Computed values

formula & space group & system & theory & remark & ΔE_B(P 2p) relative to the perfect crystal [eV] \\
\hline
zinc-blende InP & F-43m & Ag on In's site, charge -2, atom: P with 1 Ag at 2.47 Å and 3 In at 2.52 Å, 2.5 Å from the defect & PBEsol ΔSCF on r2SCAN geometries & such values missed their lab check, which had only other elements; one k-point can split like atoms by about 0.3 eV & -0.76 \\